Simulation summary

LAK on r2SCAN geometries gives an O atom (bonded to 2 Ga and 1 Zn; 2.61 Å from the defect) at an O vacancy holding one H (charge +1; as H on metal; the missing O was bonded to 2 Ga and 1 Zn; nearest metals Ga at 1.6 Å, Ga at 2.0 Å, Zn at 2.5 Å, Zn at 3.1 Å and Zn at 3.3 Å) in a-GaZnO (Ga:Zn = 1:1) (remark: such values missed their lab check; a learned potential made the glass; the sign means little, as η is near 1) a ¹⁷O C_Q of 4.50 MHz. transition-state theory on rev-vdW-DF2//r2SCAN+rVV10 gives the reaction F* + SiF3* → SiF4 (ligand's removal by a reducing agent's fragment; following SiF4 → SiF3* + F*; the grafted Si is bonded to one Pt of the surface) on bare Pt(111) (1.07 nm² cell) (remark: not checked against measurements; its electronic state is in doubt) a log10(k/s⁻¹) at 100 °C of 10.6, a log10(k/s⁻¹) at 200 °C of 10.9, a log10(k/s⁻¹) at 300 °C of 11.1 and a log10(k/s⁻¹) at 400 °C of 11.3. HSE gives As on O's site in monoclinic ZrO2 (P21/c) (on the O site with 3 Zr neighbours at a mean 2.09 Å, net spin 0 μB at charge +5 and 1 μB at charge +4, in a metastable form at charge +4) (remark: it has rearranged away from the named sites; one charge is never the lowest (negative U); such barriers missed their lab check, and real ones can be far lower) a non-radiative electron-capture barrier by Marcus theory, starting from charge state +5 of 0.38 eV. r²SCAN gives a free-standing 1.85 nm thick (111) film of TiAl (P4/mmm) (indices of the four-atom cell, 8 atomic layers) (remark: not checked against measurements; magnetic here, unlike the bulk, perhaps spuriously) an energy per atom relative to the bulk crystal at 0 K of 0.182 eV per atom and an excess energy normalized by the nominal surface area at 0 K of 1.68 J m-2. r²SCAN gives an O atom (bonded to 3 In and 1 Zn; 3.94 Å from the defect) at an O vacancy with one H 2.4 Å away (charge -1; as H on metal; the missing O was bonded to 1 In and 2 Zn; the metals nearest to the vacant site are Zn at 1.5 Å, Zn at 1.6 Å, In at 2.4 Å, Zn at 2.8 Å and Zn at 2.9 Å) in non-crystalline In–Ga–Zn oxide with [In]:[Ga]:[Zn] = 5:1:6 (remark: such values missed their lab check; a learned potential made the glass; it may ionize in a larger cell; metals trap two of the electrons, and in HSE06 such forms are almost never as stable as charge +1) a ¹⁷O C_Q of 2.52 MHz and an asymmetry η_Q of the quadrupole coupling tensor of 0.46. r²SCAN gives an O atom (bonded to 1 In and 2 Ga; to 2 In and 2 Ga without the defect; 3.76 Å from the defect) at interstitial H (charge -1; as a hydroxyl; nearest metals Ga at 2.5 Å, In at 2.6 Å, In at 2.6 Å, Ga at 2.6 Å and In at 3.1 Å) in non-crystalline In–Ga–Zn oxide with [In]:[Ga]:[Zn] = 3:1:1 (remark: not checked against measurements; a learned potential made the glass; metals trap two of the electrons, and in HSE06 such forms are almost never as stable as charge +1; without the cell's charged background, about 0.2 eV higher per unit of positive charge; with the core hole its sign may differ) an initial-state O 1s core-level shift (CLS) from the mean O binding energy in the defect-free film of 0.66 eV and an O 1s binding energy shift without final-state effects, relative to the same atom in the absence of the defect of 0.10 eV. ωB97M-V//r2SCAN+rVV10 predicts that the ligand transfer F* + BCl3 → Cl* + BFCl2, which hands Cl to a top Mg atom (originally bonded to 5 F) on MgF2 surface with (110) orientation (1.58 nm² surface cell) (remark: not checked against measurements; the ligand ends on another atom) has a reaction energy from the deepest bound state found to the separated products of 0.95 eV. r2SCAN ΔSCF on r2SCAN+rVV10 geometries predicts that a surface Si atom (bonded to 3 N, and to N of the adsorbate; 0.3 Å below the adsorbate-free surface's top heavy atom; one of 3 alike) beside intact adsorbed Ti(NMe2)4 on pristine β-Si3N4(0001) (at a coverage of 0.67/nm²) (remark: its lab check passed, but had no case like this; the surface is metastable, as it has a lower form; at best metastable, as a reacted form is lower) has a Si 2p3/2 core-level binding energy (CLBE, from the surface's pre-adsorption vacuum level, aligned to one measured peak) of 106.79 eV, a Si 2p3/2 binding energy shift relative to the substrate peak of -0.02 eV, an initial-state term of ΔE_B(Si 2p3/2) relative to the substrate line of 0.09 eV and a Si 2p3/2 core-level shift from the substrate line (final-state part only) of -0.11 eV. rev-vdW-DF2 predicts that the band of the Al-O stretch of O bonded to three Al and Hf (mixed with the antisymmetric Al-O stretch of O bonded to three Al and Hf; Hf-O stretch of O bonded to three Al and Hf; one mode per cell) at the reacting site after the step HfCl4 → HfCl3* + Cl* on bare α-Al2O3(0001) (1.4 nm² cell) (remark: not checked against measurements; other bonds also changed, which the equation doesn't show; the product may have lower forms) has an IR band intensity per simulation cell (electric field along the surface normal) of 66 km/mol. RPBE//rev-vdW-DF2 predicts that the reaction MoO2(acac)2* → MoO2(CH3C(O)CHC(CH2)O)(acac)* + H* on Mo(321) precovered with 5.4 Al per nm² (1.67 nm² cell, acac: acetylacetonate) (remark: the clean surface was searched harder than the layer) has a change in transition-state energy from the clean surface, with both energies relative to the gas of 0.58 eV. r2SCAN-D4/SMD//B3LYP-D4 predicts that the oxidation of the Si-Si bond in the silicon cluster model Si(SiH3)2F-SiH3 by H2SO5 in aqueous solution (3 additional explicit water molecules, 1 M preassociated etchant, stepwise oxidation) (remark: this method missed its lab check; the change with temperature is unreliable) has a log10 k (Eyring, per bond, k in s⁻¹, 80 °C, 1 M preassociated etchant) of -1.3 and a log10 k (Eyring, per bond, k in s⁻¹, 130 °C, 1 M preassociated etchant) of -0.8. r²SCAN gives an In dangling bond (backed by two P and one O) with Si in place of the In near the interface of Al2O3 on In-terminated InP(001) (0.3 Å into the InP from interface 2, the lower cation-terminated (001) face of InP against Al2O3) (remark: one site in one model; the defect moves or rebonds away from this site; the same calculation in HSE06 missed its lab check) an E(+2/+1) − E_V, with E_V of InP of 0.79 eV. HSE gives the complex formed by a missing gallium atom and silicon substituting for arsenic in GaAs (charge -1, spin 1/2, about Cs symmetry, nucleus: Ga with 4 As at 2.45 to 2.47 Å, 2.46 Å from the atom with the most spin, mean of 2 alike) (remark: this charge is never the stable one; the isotropic part lacks core polarization) a principal value of A(⁶⁹Ga) closest to zero of -29.7 MHz, a gallium-69 hyperfine parameter along the principal axis of second-strongest coupling of -45.0 MHz and a ⁶⁹Ga principal hyperfine coupling constant (largest in magnitude) of -48.5 MHz. HSE predicts that Al on In's site next to N on O's site in bixbyite In2O3 (Ia-3) (charge +2, spin 1/2, on the In site with 6 O at a mean 2.19 Å, about C1 symmetry, nucleus: O with 1 N at 1.37 Å and 2 In at 2.28 to 2.36 Å, 1.37 Å from the atom with the most spin) has an isotropic hyperfine parameter a for ¹⁷O of -21.4 MHz, an A_dip(¹⁷O) (A∥ = A_iso + 2A_dip) of -36.9 MHz, a nuclear quadrupole coupling constant of ¹⁷O of -11.3 MHz, an asymmetry of the EFG tensor of 0.84, a local spin population from Voronoi analysis of 0.205 electrons and a s-orbital spin population in the atom's PAW sphere of 0.004 electrons. PBEsol on HSE06 geometries predicts that the complex formed by nitrogen substituting for oxygen and gallium substituting for hafnium in HfZrO4 (Pc) (polar orthorhombic phase, Hf and Zr in alternate (001) planes, charge -1, spin 1/2, on the O site with 2 Hf and 1 Zr at a mean 2.11 Å, about C1 symmetry, nucleus: O with 1 Hf at 2.00 Å, 1 Ga at 2.10 Å and 1 Zr at 2.11 Å, 2.7 Å from the atom with the most spin) (remark: this charge is never the stable one) has an isotropic hyperfine parameter a for ¹⁷O of -4.93 MHz, an A_dip(¹⁷O) (A∥ = A_iso + 2A_dip) of -5.29 MHz and a local spin population from Voronoi analysis of 0.031 electrons. rev-vdW-DF2 gives substitutional Ru on the Al sublattice at the NiAl(110)/bilayer graphene coincidence interface (solute density one per 1.04 nm², 9:20 coincidence cell, 30° rotation, graphene strained by 0.8% and -1.2%) (remark: the same calculation in r2SCAN missed its lab check; an idealized interface, with no sites tried inside the graphene) a change in ideal work of separation per segregant atom, Rice-Wang thermodynamic model, segregant on the NiAl fracture surface (negative if embrittling) of 0.01 eV. LAK on r2SCAN geometries predicts that a Zn atom (bonded to 4 O; 3.90 Å from the defect) at interstitial H (charge -1; as H on metal; nearest metals Zn at 1.6 Å, Ga at 2.6 Å, Zn at 2.7 Å, Zn at 3.0 Å and Ga at 3.0 Å) in a-GaZnO (Ga:Zn = 1:5) (remark: such values missed their lab check; a learned potential made the glass; usually not the lowest form at this charge; includes a lasting rearrangement of the glass) has a zinc-67 quadrupolar coupling C_Q of 14.1 MHz. harmonic transition-state theory on RPBE//rev-vdW-DF2 predicts that the surface reaction AlHI* → AlI* + H* over η2-CuAl(001) (Al/Cu termination, b < c < a setting) has a decadic logarithm of the forward rate coefficient in s⁻¹ at 200 °C of 6.4, a decadic logarithm of the forward rate coefficient in s⁻¹ at 300 °C of 7.6, a decadic logarithm of the forward rate coefficient in s⁻¹ at 400 °C of 8.5 and a log10 of the site-normalized backward rate constant in s⁻¹ at unit coverages, 300 °C of 8.2. rev-vdW-DF2 predicts that Al-terminated Ni2Al3(10-11) with adsorbed Al(CH2CHCH2)(N(CH3)2)2 has a length of the longest C-N bond within the adsorbed species of 1.49 Å. HSE06 on r2SCAN geometries gives an In atom (neighbours O at 2.10, 2.12, 2.13, 2.16 and 2.18 Å; nearest metal In at 2.91 Å; 6.88 Å from the defect) at interstitial H (charge 0; as a hydroxyl; nearest metals Ga at 2.4 Å, Zn at 2.6 Å, In at 2.7 Å, Ga at 3.2 Å and Zn at 3.2 Å) in InGaZnO4 (amorphous, low density, 4.75 g/cm³) (remark: a learned potential made the glass; it may ionize in a larger cell) a s-orbital spin population in the atom's PAW sphere of 0.003 electrons, an atomic p spin population (PAW sphere) of 0.001 electrons and a d spin density integrated over the atom's PAW sphere of 0.000 electrons. binary-encounter-Bethe (BEB) theory on G0W0 levels//ωB97X-D3(BJ) predicts that gaseous YH(NHMe)2 (name: hydridobis(methylamido)yttrium) (remark: not checked against measurements) has an electron-impact total ionization cross section (TICS) at 70 eV of 17.7 Å², an electron-impact total ionization cross section (TICS) at 100 eV of 17.0 Å², an electron-impact total ionization cross section (TICS) at 200 eV of 13.3 Å², an electron-impact total ionization cross section (TICS) at 500 eV of 7.70 Å² and an electron-impact total ionization cross section (TICS) at 1000 eV of 4.65 Å². PBEsol on r2SCAN geometries gives rhenium diffusion by exchange with a vacancy in orthorhombic TiSi (Pnma) (substituting for Ti, with an Ti vacancy partner, cell setting b < c < a, rich conditions bounded by the elemental phases or by spontaneous vacancy formation, other compounds neglected) (remark: the same calculation in r2SCAN missed its lab check; diffusion in real samples may be far faster) a Q with thermal equilibrium vacancies (Ti-rich limit) of 6.64 eV and a Q with thermal equilibrium vacancies (Si-rich limit) of 4.93 eV. transition-state theory with Eckart tunneling on PW6B95-D3(BJ)//ωB97X-D3(BJ) gives the gas-phase reaction Mo(CH3O)2Cl3 + CH3OH → Mo(CH3O)3Cl2 + HCl (remark: the same calculation in ωB97M-V missed its lab check on rates; overstated, as the saddle lies below the reactants) a log₁₀ of the second-order rate constant (cm³ molecule⁻¹ s⁻¹) in the infinite-pressure limit at 100 °C of -14.1, a log₁₀ of the second-order rate constant (cm³ molecule⁻¹ s⁻¹) in the infinite-pressure limit at 200 °C of -14.2, a log₁₀ of the second-order rate constant (cm³ molecule⁻¹ s⁻¹) in the infinite-pressure limit at 300 °C of -14.3 and a log₁₀ of the second-order rate constant (cm³ molecule⁻¹ s⁻¹) in the infinite-pressure limit at 400 °C of -14.3. PBEsol (partly with r2SCAN force constants) + T-matrix and Boltzmann transport predicts that the molybdenum interstitial in cubic BAs (F-43m) (BTE-RTA at 300 K, neutral defect density of 1e20 cm^-3) (remark: the same calculation in r2SCAN missed its lab check; from a small supercell, whose images affect the defect strongly; the force constants are rough) has a phonon frequency at 50% cumulative lattice thermal conductivity of 1.3 THz and a phonon mean free path ℓ at which the normalised accumulated κ is 50% of 1600 nm.